First-principles data

compound & case & functional & remark & quadrupole coupling C_Q of ¹⁷O [MHz] & field-gradient asymmetry η \\
\hline
amorphous InGaZnO_x (In/Ga/Zn molar ratio 5/1/6) & O atom (bonded to 4 Zn; 3.57 Å from the defect) at interstitial H (charge -1; as a hydroxyl; nearest metals Zn at 2.4 Å, In at 2.6 Å, In at 2.8 Å, In at 2.9 Å and In at 3.1 Å) & r2SCAN & such values missed their lab check; a learned potential made the glass; metals trap two of the electrons, and in HSE06 such forms are almost never as stable as charge +1; includes a lasting rearrangement of the glass & 1.54 & 0.84 \\